charge-compensated Sm-doped tetragonal HfO₂ (P42/nmc) with Sm on 12.5% of cation sites and vacancies on 3.12% of O sites, stress-free, one quasi-random Hf28Sm4O62 cell | r2SCAN+rVV10 (remark: the tetragonal cell is distorted, and is tetragonal only on average; nearer to cubic than to tetragonal) | crystal density: 10.146 g/cm3 | effective polar phonon wavenumber: 242 cm^-1
ScAl₃ (space group Pm-3m), random distribution of interstitial carbon, 2.9 per 100 lattice sites | DFT (PBEsol) | crystal density: 3.09 g/cm3 | ΔV/V_0 vs. the defect-free crystal with equal site count (uncertainty ≥ 0.5 percentage points): 1.1 %
Al₂Cu (space group I4/mcm), random distribution of interstitial nitrogen, 6.2 per 100 lattice sites | DFT (PBEsol) | crystal density: 4.48 g/cm3 | ΔV/V_0 vs. the defect-free crystal with equal site count (uncertainty ≥ 0.5 percentage points): 2.6 %
amorphous Ti₄₂Si₈N₅₀, without spin | PBEsol on rescaled r2SCAN cells (remark: not checked against measurements; a learned potential made the glass) | volumetric mass density: 4.43 g/cm3
polar orthorhombic (Pca21) ZrO2 with uncompensated vacancies on 3.12% of the O sites, (111) film at -2% biaxial strain, Zr32O62 cell | r2SCAN+rVV10 | crystal density: 6.163 g/cm3 | effective polar phonon wavenumber: 326 cm^-1
wurtzite GaN with Mg on 12.5% of the cation sites and compensating vacancies on 4.17% of the N sites, stress-free, one quasi-random Ga42Mg6N46 cell | r2SCAN+rVV10 | crystal density: 5.538 g/cm3 | effective polar phonon frequency for E ⊥ c: 541 cm^-1 | effective polar phonon frequency along c: 508 cm^-1
La,Ge-codoped polar orthorhombic (Pca2_1) ZrO₂ with La on 6.25% and Ge on 3.12% of the cation sites and compensating vacancies on 1.56% of the O sites, stress-free, one quasi-random Zr29La2GeO63 cell | r2SCAN+rVV10 | crystal density: 6.004 g/cm3 | effective polar phonon wavenumber: 275 cm^-1
ZrN (space group Fm-3m), randomly placed N vacancies, 5.8 per 100 lattice sites, or 12% of the N sites | DFT (PBEsol) | crystal density: 7.27 g/cm3 | ΔV/V_0 vs. the defect-free crystal with equal site count (uncertainty ≥ 0.5 percentage points): 0.2 %
AlPd (space group P2₁3), chemical (antisite) disorder, long-range order parameter 0.75, where 1 is ordered and 0 random | DFT (PBEsol) | crystal density: 7.58 g/cm3 | ΔV/V_0 vs. the defect-free crystal with equal site count (uncertainty ≥ 0.5 percentage points): 2.6 %
tetragonal (P42/nmc) Hf0.5Zr0.5O2 with Y on 6.25% of the cation sites and compensating vacancies on 1.56% of the O sites, clamped to the polar phase's (001) plane at -1% biaxial strain, in its own lowest orientation, one quasi-random Hf15Zr15Y2O63 cell | r2SCAN+rVV10 | crystal density: 8.163 g/cm3 | effective polar phonon wavenumber: 210 cm^-1
polar orthorhombic (Pca21) HfO2 with Y on 6.25% of the cation sites and Ta on 6.25% of the cation sites, (001) film at 0% biaxial strain, one quasi-random Hf28Y2Ta2O64 cell | r2SCAN+rVV10 | crystal density: 10.223 g/cm3 | effective polar phonon wavenumber: 306 cm^-1
CoSi (space group P2₁3), B randomly substituted for Si, 3.1 per 100 lattice sites, or 6% of the Si sites | DFT (PBEsol) | crystal density: 6.86 g/cm3 | ΔV/V_0 vs. the defect-free crystal with equal site count (uncertainty ≥ 0.5 percentage points): -1.4 %
Hf₀.₅Zr₀.₅O₂ (Pca2₁) doped with Ge at 6.25% of the cation sublattice, (001) film at -1% biaxial strain, one quasi-random Hf15Zr15Ge2O64 cell | r2SCAN+rVV10 | crystal density: 8.208 g/cm3 | effective polar phonon wavenumber: 309 cm^-1
solid Sn(tBu)Cl3, molecular crystal, space group P21/m, 2 formula units per primitive cell | rev-vdW-DF2 | ρ_calc: 2.098 g/cm3 | cell edge length parallel to the unique axis: 10.060 Å | lowest optical phonon frequency at q = 0: 29 cm^-1
polar o-HfO₂ with 6.25% of the cations replaced by La and 1.56% of the O sites left vacant as compensation, (111) film at -3% biaxial strain, one quasi-random Hf30La2O63 cell | r2SCAN+rVV10 | crystal density: 10.496 g/cm3 | effective polar phonon wavenumber: 304 cm^-1
solid C12H28O4Si (SMILES CC(C)O[Si](OC(C)C)(OC(C)C)OC(C)C), molecular crystal, space group I41/a, 2 formula units per primitive cell | rev-vdW-DF2 | ρ_calc: 1.140 g/cm3 | lattice constant a: 7.972 Å | lattice constant c: 24.241 Å | lowest optical phonon frequency at q = 0: 36 cm^-1
Lu(C₅H₅)₃(s), molecular crystal, space group P212121, 4 formula units per primitive cell, hypothetical packing copied from the Yb analogue | rev-vdW-DF2 | ρ_calc: 2.159 g/cm3 | shortest unit-cell edge: 7.853 Å | length of the second-longest crystallographic axis: 8.154 Å | longest cell axis length: 17.791 Å | lowest optical phonon frequency at q = 0: 26 cm^-1
La-doped monoclinic Hf₀.₅Zr₀.₅O₂ (P21/c) with La on 12.5% of cation sites and charge-compensating vacancies on 3.12% of O sites, clamped to the polar phase's (001) plane at 0% biaxial strain, in its own lowest orientation, one quasi-random Hf14Zr14La4O62 cell | r2SCAN+rVV10 | crystal density: 7.727 g/cm3 | effective polar phonon wavenumber: 323 cm^-1
tetragonal (P42/nmc) Hf0.5Zr0.5O2 with Ga on 12.5% of the cation sites and Nb on 12.5% of the cation sites, stress-free, one quasi-random Hf12Zr12Ga4Nb4O64 cell | r2SCAN+rVV10 (remark: the tetragonal cell is distorted, and is tetragonal only on average) | crystal density: 7.669 g/cm3 | effective polar phonon wavenumber: 221 cm^-1
polar orthorhombic ZrO₂ (space group Pca2_1) with 3.12% of the cations replaced by Gd and 3.12% by Ta, stress-free, one quasi-random Zr30GdTaO64 cell | r2SCAN+rVV10 | crystal density: 6.251 g/cm3 | effective polar phonon wavenumber: 303 cm^-1
wurtzite AlN alloyed with Y at 33.3% of the cation sites, (0001) film at +1% biaxial strain, one quasi-random Al32Y16N48 cell | r2SCAN+rVV10 | crystal density: 4.048 g/cm3 | effective polar phonon frequency for E ⊥ c: 531 cm^-1 | effective polar phonon frequency along c: 427 cm^-1
Ta (space group Im-3m), random distribution of interstitial boron, 6.0 per 100 lattice sites | DFT (PBEsol) | crystal density: 16.6 g/cm3 | ΔV/V_0 vs. the defect-free crystal with equal site count (uncertainty ≥ 0.5 percentage points): 3.5 %
solid Hf(C9H18NO)3(NMe2) (C9H18NO has SMILES CC(C)(C)N=C([O-])C(C)(C)C), molecular crystal, space group P21/c, 4 formula units per primitive cell, hypothetical packing copied from the Zr analogue, an ordered model of a disordered crystal | rev-vdW-DF2 | ρ_calc: 1.393 g/cm3 | cell edge length parallel to the unique axis: 17.169 Å
Zn-doped monoclinic ZrO₂ (P21/c) with Zn on 3.12% of cation sites and charge-compensating vacancies on 1.56% of O sites, stress-free, one quasi-random Zr31ZnO63 cell | r2SCAN+rVV10 | crystal density: 5.781 g/cm3 | effective polar phonon wavenumber: 346 cm^-1